With r²SCAN, we obtain for the (001) surface of WCoB (Pnma) (no spin) an E_vac − EF of 4.68 eV.
Calculations on the (11-20) surface of NbV3Cr4Al4 (P-3m1) with GGA-PBEsol yield an E_vac − EF of 4.63 eV.
Calculations on a (100) slab of Li4Mn3Ga2Te9 (C2, monoclinic) with r²SCAN yield an E_vac − EF of 5.43 eV.
With r²SCAN, we obtain for a (102) slab of La2ZnO2 (I4/mmm, tetragonal) an E_vac − EF of 2.34 eV.
With r²SCAN, we obtain for a (211) slab of dinickel boride (I4/mcm, tetragonal) (treated as non-magnetic) an E_vac − EF of 5.23 eV.
Calculations on a (01-12) slab of Co5Ni (P-3m1, trigonal) with r²SCAN yield an E_vac − EF of 4.85 eV.
Calculations on a (0001) slab of Hf2TiNi9 (R-3m, rhombohedral) (treated as non-magnetic) with r²SCAN yield an E_vac − EF of 4.49 eV.
With r²SCAN, we obtain for a (20-21) slab of vanadium nitride (P6_3/mmc, hexagonal) an E_vac − EF of 3.88 eV. In experiments on VN (Fm-3m), the work function is 2.75 eV (thermionic emission).
Calculations on a (110) slab of LiTaMnH6 (F-43m, cubic) with r²SCAN yield an E_vac − EF of 3.83 eV.
Calculations on a (010) slab of nickel monoboride (Cmcm, orthorhombic) (treated as non-magnetic) with r²SCAN yield an E_vac − EF of 5.07 eV.
Calculations on a (110) slab of Mn2Co4SiAs (P2_1/m, monoclinic) with r²SCAN yield an E_vac − EF of 4.59 eV.
With r²SCAN, we obtain for the (100) surface of LiMgNi2Ti8N12 (C2/m) an E_vac − EF of 4.19 eV.
With r2SCAN+rVV10, we obtain for the (010) surface of PdTe4 (Pmna) an E_vac − EF of 5.04 eV.
Calculations on the (111) surface of Mn2FeRu (I4/mmm) with r²SCAN yield an E_vac − EF of 4.29 eV.
With r²SCAN, we obtain for a (201) slab of BaBiAs2 (C2/m, monoclinic) an E_vac − EF of 3.76 eV.
With r²SCAN, we obtain for a (110) slab of LaCo4B4 (P4_2/n, tetragonal) (treated as non-magnetic) an E_vac − EF of 2.13 eV.